Mn2CuAs2O8 (space group P-1, no. 2); DFT (r2SCAN); lattice constant a: 5.092 Å; cell parameter along the b axis: 5.448 Å; c: 6.802 Å
WTe2, substitutional Se on the Te site (SeTe) in a sheet, Se doping level: 12.5%; DFT (r2SCAN) (remark: doubtful); ionization potential: 4.95 eV
InSnBr3 (space group R3c), (11-20) surface, 8.0 Å film; PET-OMAD-S (machine-learned potential); surface formation energy: 0.10 J m-2
NbSe2 (space group P63/mmc); HSE06+D3(BJ); mean density of states in a window of roughly ±0.4 eV centred on EF: 0.521 states/eV per atom
(11-20)-oriented Ag4CuIn3 surface (space group P3m1, no. 156), slab thickness = 6.1 Å; DFT (LDA); calculated band gap: 0.00 eV
NiCuAl (space group I4mm); DFT-PBEsol; mean density of states in a window of roughly ±0.4 eV centred on EF: 0.463 states/eV per atom
VW3Cr4 (space group P4/mmm, no. 123); DFT-PBEsol; mean atomic volume: 13.1 A^3/atom
MgHgTe2 (space group P-4m2, no. 115); DFT (r2SCAN); lattice constant a: 4.632 Å; c: 6.454 Å
In5Ga2P5As2 (space group Cm, no. 8); hybrid DFT (HSE06); calculated widest gap in the density of states around EF: 0.905 eV; calculated gap between the highest occupied and lowest unoccupied levels: 0.905 eV
LaCu2Bi2S2O4 (space group I4/mmm, no. 139), neutral Cu on the S site (CuS), 33 atoms per supercell, pure elements as reference; HSE06+D3(BJ) (remark: doubtful: it includes the strain energy of another functional's geometry); E_f: 2.18 eV
Ga3Al2N2P3 (space group I-4m2, no. 119); DFT-PBEsol; elastic tensor component C44: 77.72 GPa; ν_VRH: 0.270; estimated Vickers hardness (empirical correlation): 9.261 GPa; longitudinal wave velocity of the polycrystalline aggregate: 6.986 km/s; shear sound speed (polycrystalline): 3.921 km/s; Debye temperature (elastic): 515.7 K
BaLaNiBiO6 (space group Cm, no. 8), substitutional Ge on the Bi site (GeBi), 1 in every 4 substituted; DFT (r2SCAN) (remark: doubtful); M_tot per cell: 3 μB; max. atomic spin moment ms: 1.510 μB
Ba2PtAs2 (space group C2/m), Te substituting for As (3-fold site), 1 in 12; rev-vdW-DF2; mean density of states in a window of roughly ±0.4 eV centred on EF: 0.419 states/eV per atom
HgSe (space group Cmc21, no. 36); Stillinger-Weber (force field); compression modulus: 52 GPa [experimental value: HgSe (zincblende, F-43m): bulk modulus 50 GPa]
(100)-oriented YMoO3 surface (space group Pnma, no. 62), slab thickness = 8.8 Å; HSE12s (remark: not the ground state); ionization potential: 3.93 eV
V, (111) surface slab, ca. 8 Å thick, outermost vanadium exchanged for titanium; rVV10+SOC; calculated band gap: 0.00 eV
Sb6Se6TeS2 (space group Cm, no. 8); rev-vdW-DF2; mean atomic volume: 27.3 A^3/atom
Mn2RhAuSb2 (space group P-4m2); LAK (remark: doubtful: the cell and its end members may not have kept one structure); formation energy referenced to the F-43m phases of MnRhSb and MnAuSb: -52.7 meV atom⁻¹
(11-20)-oriented Ta4CN3 surface (space group P-6m2, no. 187), slab thickness = 4.4 Å; vdW-DF2; calculated band gap: 0.00 eV
Ti2GeN (space group R-3m), (11-20) surface, 9.0 Å film; vdW-DF2; mean density of states in a window of roughly ±0.2 eV centred on EF: 0.788 states/eV per atom
IrPd3Ni4Si8 (space group Cm, no. 8); hybrid DFT (HSE06); mean density of states in a window of roughly ±0.4 eV centred on EF: 0.215 states/eV per atom
ZrNbSe4 (space group P2/m); HSE06+D3(BJ); mean density of states in a window of roughly ±0.2 eV centred on EF: 0.342 states/eV per atom
(110)-oriented La8Ag2Al surface (space group C2/m, no. 12), slab thickness = 4.9 Å; DFT (r2SCAN); mean density of states in a window of roughly ±0.2 eV centred on EF: 1.625 states/eV per atom
CaLaCuSe2Te (space group Cmcm, no. 63), neutral Cu on the Te site (CuTe), 36 atoms per supercell, pure elements as reference; SG4 (remark: doubtful: it includes the strain energy of another functional's geometry); E_f: 3.98 eV